When GeSi4C5 [Cm] (at the lattice parameters of SnSi4C5) is calculated with HSE06@PBE, the theoretical Eg is 2.3 eV. We ran HSE06@PBE on GaInAl2N4 [P4/mmm] (under 4 GPa pressure) and found that its theoretical Eg is 2.5 eV. When Pb2TiSiO6 [P4/mmm] (at the lattice parameters of Ca2TiSiO6) is calculated with PBE, the theoretical Eg is 1.4 eV. When hafnium germanate (HfGeO4) [P-4m2] is calculated with HSE06, the theoretical Eg is 2.6 eV.